crystal & symmetry & functional & result \\
\hline
Bi$_2$Se$_4$Cl$_7$ & #2 & r2SCAN+rVV10 & electron mass within layers 2.4 m_e; electron density of states mass 4.2 m_e; effective density of conduction states at 300 K 2.1e+20 per cm³; distance to the next conduction band 0.01 eV; hole mass 6.6 m_e; hole mass within layers 5.5 m_e \\
PaSbSe4 & C2/m & r2SCAN+rVV10 & electron mass within layers 2.4 m_e; electron density of states mass 8.1 m_e; effective density of conduction states at 300 K 5.8e+20 per cm³; distance to the next conduction band 0.07 eV; hole mass 0.56 m_e; hole mass within layers 0.43 m_e \\
NiRh$_2$F$_{12}$ & #2 & r2SCAN+U+rVV10 & electron mass within layers 32 m_e; electron density of states mass 25 m_e; effective density of conduction states at 300 K 3.1e+21 per cm³; distance to the next conduction band of its spin 0.00 eV; hole mass 31 m_e; hole mass within layers 27 m_e \\
YSeBr & Pmmn & r2SCAN+rVV10 & electron mass within layers 0.96 m_e; electron density of states mass 2.0 m_e; effective density of conduction states at 300 K 7e+19 per cm³; distance to the next conduction band 0.00 eV; hole mass 0.82 m_e; hole mass within layers 0.55 m_e \\
CaB2N2H10 & C2 & r2SCAN+rVV10 & electron mass within layers 0.60 m_e; electron density of states mass 0.72 m_e; effective density of conduction states at 300 K 1.5e+19 per cm³; distance to the next conduction band 1.10 eV; hole mass 2.1 m_e; hole mass within layers 1.8 m_e \\
C$_{26}$H$_{30}$Co$_2$N$_{16}$O$_6$ & #2 & r2SCAN+rVV10 & electron mass within layers 14 m_e; electron density of states mass 11 m_e; effective density of conduction states at 300 K 8.8e+20 per cm³; distance to the next conduction band of its spin 0.15 eV; distance to the conduction bottom of the other spin 0.00 eV; hole mass 19 m_e \\
TlBrF2 & C2/m & r2SCAN+rVV10 & electron mass within layers 0.38 m_e; electron density of states mass 0.41 m_e; effective density of conduction states at 300 K 6.6e+18 per cm³; distance to the next conduction band 1.63 eV; hole mass 1.9 m_e; hole mass within layers 2.2 m_e \\
CeSbBr$_6$ & #12 & r2SCAN+rVV10 & electron mass within layers 2.7 m_e; electron density of states mass 6.2 m_e; effective density of conduction states at 300 K 3.9e+20 per cm³; distance to the next conduction band of its spin 0.07 eV; distance to the conduction bottom of the other spin 0.59 eV; hole density of states mass 25 m_e \\